{"formula": "cadmium telluride (CdTe)", "case": "substitutional Sb impurity at the Cd site, net spin 1 μB at charge +2 and 0 μB at charge +1", "xc": "HSE06", "remark": "such values missed their lab check", "structural relaxation energy of the q = +2 state from the atomic positions of the q = +1 state [eV]": 0.21, "Huang–Rhys factor on the q = +2 potential energy surface, starting from the q = +1 structure": 15, "ħΩ (charge +2, +2/+1 configuration coordinate) [meV]": 12, "structural relaxation energy of the q = +1 state from the atomic positions of the q = +2 state [eV]": 0.24, "Huang–Rhys factor on the q = +1 potential energy surface, starting from the q = +2 structure": 17, "ħΩ (charge +1, +2/+1 configuration coordinate) [meV]": 13}
{"formula": "wurtzite AlN", "sg": "P63mc", "case": "Li on Al's site next to Li on Al's site, charge -1, spin 1/2, about C1 symmetry, nucleus: N with 1 N at 1.40 Å, 1 Li at 1.95 Å and 2 Al at 1.95 Å, with the most spin", "xc": "HSE06", "remark": "the ground state is unsure", "¹⁴N isotropic hyperfine coupling constant [MHz]": 19.6, "¹⁴N anisotropic hyperfine constant b (A∥ = a + 2b) [MHz]": 23.5, "¹⁴N quadrupole coupling constant e²qQ/h [MHz]": -4.37, "quadrupole asymmetry parameter": 0.82, "net spin within the atom's Voronoi cell [electrons]": 0.439, "PAW-sphere s spin population of the atom [electrons]": 0.012}